Simulation summary

We ran r2SCAN on a Ru$_\text{Mo}$ center in rhombohedral Ti$_4$MoC$_4$N [No. 166] (1 in 4) and found that its a-axis length is 3.043 Å, its cell parameter along the c axis is 37.45 Å, its average distance from the dopant site to its 6 nearest neighbors is 2.177 Å and its relative variation of the volume per atom is -0.096 %.
We ran DD-r2SCANH on a Ca$_\text{Mg}$ center in monoclinic KMgAgSe$_2$ [No. 12] (1 in 6) and found that its calculated widest DOS gap near the Fermi level E$_F$ is 3.521 eV and its calculated energy of the lowest unoccupied state relative to the highest occupied state is 3.521 eV.
We ran HSE06 on the (100) surface of Sr2Ag2Ga [C2/c] (10.0 Å film) and found that its E$_{vac}$ − E$_F$ is 2.45 eV.
When orthorhombic BiAsS$_3$ [No. 62] is calculated with PBEsol, the frequency of the lowest Γ-point optical mode (negative values denote imaginary frequencies) is 12.30 cm⁻¹.
When cubic VMo [No. 227] is calculated with r2SCAN+D3(BJ)-ATM, the mean atomic volume is 14.3 A^3/atom.
We ran PBEsol+DMFT on cubic Ni$_3$AgC [No. 221] and found that its largest long-lived d-shell local moment in the paramagnetic state is 0.136 μB, its instantaneous d-shell moment (maximum over sites) is 1.046 μB and its quasi-particle mass in units of the bare band mass is 1.457.
When orthorhombic Co$_{21}$Ni$_2$Pt [No. 71] is calculated with SevenNet-l3i5 (machine-learned potential), the incompressibility is 148 GPa.
We ran r2SCAN on a (010) film of Pt5Ni (about 12 Å thick, with Ir for the outermost Pt) and found that its E$_{vac}$ − E$_F$ is 5.74 eV.
We ran r2SCAN+rVV10 on S substituting for Br in PtBr2I2 [C2/m] (1 in 10) and found that its ΔE$_{sub}$ is 1.74 eV.
We ran PBEsol on tetragonal BaMgBiH [No. 129] and found that its θ$_D$^el is 220.9 K.
When the (11-20) surface of trigonal In$_2$GeSTe$_2$ [No. 156] (8.3 Å film) is calculated with HSE06, the DOS within ~0.2 eV of E$_F$ is 0.224 states/eV per atom.
We ran r2SCAN+D3(BJ) on monoclinic As$_2$S$_2$O [No. 5] (remark: doubtful: it relaxed to a cell whose proportions differ from the given one's by over 8%) and found that its average electron effective mass is 0.50 m₀.
We ran r2SCAN+D3(BJ) on a Bi$_\text{Se}$ center in tetradymite-type Sb$_2$SeTe$_2$ (1 in 7) and found that its a-axis length is 4.204 Å, its cell parameter along the c axis is 30.40 Å, its average distance from the dopant site to its 6 nearest neighbors is 3.077 Å and its relative variation of the volume per atom is 0.437 %.
When a sheet of ZrSnSe4 [C2/m] (1 layer) is calculated with r2SCAN+D3(BJ) (remark: doubtful), the E$_{vac}$ − E$_F$ is 6.15 eV.
When Cs2SrMgBr6 [Fm-3m] is calculated with N12, the direction-averaged optical dielectric constant is 3.000, the mean long-wavelength refractive index is 1.732 and the double refraction (n$_e$ − n$_o$) is 0.000.
When a V$_\text{Ge}^{0}$ center in tetragonal ScGeNbO$_6$ [No. 102] (36-atom cell, from the pure elements) is calculated with HSE06 (remark: doubtful: it includes the strain energy of another functional's geometry), the E$_f$ is 11.81 eV.